DFT (PBE) predicts that the neutral point defect V_{Ta} in monoclinic indium orthotantalate (periodic cell with 24 atoms) has a total spin moment per cell of 5 μB and a highest spin magnetic moment among all atomic sites of 0.776 μB.

SevenNet-0 (machine-learned potential) gives Al2BiLaO6 (I-42m) an atomic volume of 11.0 Å³ per atom.

revPBE predicts that MoNbN2 (P-6m2) has a DOS within ~0.4 eV of EF of 0.414 states/eV per atom.

DFT (r2SCAN) predicts that the point defect Mo_{Hf} in C15 Zn2Hf (substitution level 1/8) has a lattice parameter a of 7.229 Å, a ⟨dNN⟩ (dopant site, 16-fold coordination) of 2.986 Å and a relative change in volume per atom of -1.901 %.

DFT (PBEsol) predicts that NbBiNaKO6 (F-43m) has a conduction-band effective mass of 0.27 mₑ.

DFT (PBE) gives Pb substituting for Al (site 1 of 2) in Al4C3 (C2/m) (under +1.2% of biaxial strain in the (11-20) plane, 1 in 16) (remark: doubtful) an energy of substitution of 5.34 eV.

DFT (r2SCAN) gives the PbMg(10-10) surface (R-3m) (t_film = 9.3 Å) a workfunction of 3.75 eV.

DFT (LDA) gives Hg2Mg (I4/mmm) a DOS within ~0.2 eV of EF of 0.286 states/eV per atom and an average Fermi velocity of 10.09 10⁵ m/s.